Crystal; Space group; Case; Method; Remark; Result
gaseous NbF2Cl2; -; name: dichlorodifluoroniobium; ωB97M-V//ωB97X-D3(BJ); a ground state's spin is unsure; "Nb 4d share of the extra electron's orbital in the relaxed anion 72 %; Cl 3p share of the extra electron's orbital in the relaxed anion 11 %; F 2p share of the extra electron's orbital in the relaxed anion 9 %; share of the extra electron's orbital in the relaxed anion that lies outside the free atoms' occupied shells 8 %; root-mean-square radius of the extra electron's orbital in the relaxed anion 1.4 Å"
the aqueous equilibrium [B(OH)3] + C2H2O4 ⇌ [B(C2O4)(OH)(H2O)] + H2O; -; ligand, in any protonation state: oxalate; PBE0-D3(BJ)/SMD//B3LYP-D4 with no outer waters; not checked against measurements, and ωB97M-V/SMD's mean absolute error on binding constants is 8.1 log units; log10 of the equilibrium constant at 25 °C -4.7
first transition state in the aqueous oxidation of the Ge-Si bond of GeH(OH)2-SiH3 (a cluster model of SiGe) by HO2⁻; -; "3 further explicit waters, etchant at 1 mol/L, multistep oxidation; at this point: Si-O forms"; ωB97M-V/SMD//B3LYP-D4; -; "Ge-Si Wiberg bond order (bond to the leaving group) 0.92; intrinsic atomic orbital charge on the central Ge 0.99 e; intrinsic atomic orbital charge on the leaving Si 0.43 e"
H-covered Ge(001)-2×1; -; "reaction Si3H8(g) + H* → SiH3* + Si2H6(g) (exchange with a surface group; the molecule's Si atom gives one of its own H atoms to the leaving group, and takes the surface's) at a surface Ge atom, 2.56 nm² cell"; rev-vdW-DF2//r2SCAN+rVV10; not checked against measurements; "adsorption energy before reaction (negative if bound) -0.43 eV; reaction energy (from the separated reactants to the separated products) -0.38 eV; reaction energy (from the separated reactants to the adsorbed products, before desorption) -0.64 eV; desorption energy of the gaseous product 0.27 eV"
the reaction CHNH2* → NH2* + CH* on N-terminated ε-TaN(10-11); -; -; RPBE//rev-vdW-DF2; not checked against measurements; reaction energy (each species adsorbed separately) -1.52 eV
hydrolysis of the Si–O bond in the SiO2 cluster model SiF3-OSi(OH)3 by H2O in aqueous solution; -; pure water, 3 explicit water molecules added, via the associative pathway; PBE0-D3(BJ)/SMD//B3LYP-D4; "this method missed its lab check; in ωB97M-V/SMD it lies below a neighboring minimum, so is no barrier from that side"; Gibbs energy of the second transition state relative to the separated reactants (H transfer, 25 °C) 2.0 kJ/mol
4H-SiC; P63mc; I on C's site, 4H polytype, hexagonal (h) C site, charge +3, no free-carrier scattering, averaged over directions; HSE06 (partly with r2SCAN force constants) + T-matrix and Boltzmann transport; "the same calculation in r2SCAN missed its lab check on dopants that give free carriers; the defect's scattering is probably a little low; from a small supercell, whose images affect the defect strongly"; "lattice thermal conductivity at 300 K (1e17 defects/cm³) 463 W/(m K); lattice thermal conductivity at 300 K (1e18 defects/cm³) 422 W/(m K); lattice thermal conductivity at 300 K (1e19 defects/cm³) 311 W/(m K); lattice thermal conductivity at 300 K (1e20 defects/cm³) 142 W/(m K)"
Mo(110) (clean surface); -; full inhibitor layer of butanethiol (bound by BuSH → C4H9S* + ½ H2), 1.54 nm² supercell, coverage of 5.9 molecules/nm²; r2SCAN+rVV10; -; "diameter of the widest opening once the most weakly held molecule is removed 0.5 Å; fraction of the surface covered by the molecules' van der Waals spheres 1; diameter of the widest opening 0.0 Å; mean height of the molecules' top atoms above the surface 7.8 Å"
an isolated pair of neutral Mg and Zn atoms; -; lowest electronic state found, relative to the separate atoms; scalar-relativistic LDA; not checked against measurements; interaction energy (3 Å apart) -0.206 eV
YRh2Si2; I4/mmm; (100)-oriented single crystal, current in the (100) plane at 90° to [010], completely diffuse boundary scattering at the surfaces; r2SCAN + a Boltzmann size-effect model; "not checked against measurements; its bulk resistivity comes from a calculation that missed its lab check"; "thin-film resistivity at 295 K (5 nm thick) 21.1 μΩ cm; thin-film resistivity at 295 K (10 nm thick) 16.4 μΩ cm; thin-film resistivity at 295 K (20 nm thick) 14.1 μΩ cm"
B-tantala; -; Er on the Ta site; HSE06 hybrid DFT; a further charge may be stable; "highest stable charge 0.00 e; lowest stable charge -2 e"
the reaction Mo(NH)I2* + H* → Mo(NH)I* + HI* on Mo/N-terminated β-Mo2N(001); -; -; harmonic transition-state theory on RPBE//rev-vdW-DF2; "the program warned about an electronic state; only an estimate, as no saddle converged"; "log10 of the forward rate constant in s⁻¹ (200 °C, per site at unit coverages) -11.3; log10 of the forward rate constant in s⁻¹ (300 °C, per site at unit coverages) -7.0; log10 of the forward rate constant in s⁻¹ (400 °C, per site at unit coverages) -4.0; log10 of the backward rate constant in s⁻¹ (300 °C, per site at unit coverages) 7.0"
amorphous In-Zn oxide (In:Zn = 1:1); -; "O atom (bonded to 2 In and 2 Zn; 3.30 Å from the defect) (the lower in coupling of 2 such) at interstitial H (charge -1; as a hydroxyl; nearest metals In at 2.3 Å, In at 2.7 Å, Zn at 2.8 Å, In at 2.8 Å and Zn at 3.0 Å)"; LAK on r2SCAN geometries; "such values missed their lab check; a learned potential made the glass; it may ionize in a larger cell; metals trap two of the electrons, and in HSE06 such forms are almost never as stable as charge +1; includes a lasting rearrangement of the glass"; quadrupole coupling C_Q of ¹⁷O -1.55 MHz
SiO2 on (001) silicon (model 4); -; "O atom (bonded to 2 Si at 1.60 Å with an angle of 148°; 3.4 Å from the defect's centre; 6.6 Å into the amorphous SiO2 from the interface) at a Si dangling bond (backed by three O) (charge 0; spin moment 1 μB; 3.3 Å into the amorphous SiO2 from the interface) in a stack"; PBEsol ΔSCF on HSE06 geometries; "atoms' shifts narrowly missed their lab check; one small model of the interface; the mean of any spin-split line"; core-level O 1s binding-energy shift (relative to the same atom without the defect) 0.00 eV
fluorine-passivated Si(100)-2×1 surface with a single F on every dimer atom; -; "Cl atom (in CH3AlCl; bonded to Al) of reacted AlMe2Cl (split into CH3AlClF (with F from the slab, on F) and CH3 (on Si)), coverage = 0.85/nm2"; r2SCAN+rVV10; other products may be lower; "bond length Cl-Al 2.14 Å; height above the adsorbate-free surface's top heavy atom 0.1 Å"
rupture of the Si–N linkage of Si(NH2)3-NH2, a molecular model of silicon nitride, by HF together with acetic acid in aqueous medium; -; associative mechanism, 3 additional explicit waters, preformed etchant complex at 1 mol/L; r2SCAN-D4/SMD//B3LYP-D4; this method missed its lab check; "Gibbs energy of the fifth transition state relative to the separated reactants (H transfer, 25 °C) -66.2 kJ/mol; Gibbs energy of the fifth intermediate relative to the separated reactants (adduct, 25 °C) -118.6 kJ/mol; Gibbs energy of the sixth transition state relative to the separated reactants (Si-N breaks, 25 °C) -79.7 kJ/mol; Gibbs energy of the product complex relative to the separated reactants (25 °C) -135.2 kJ/mol"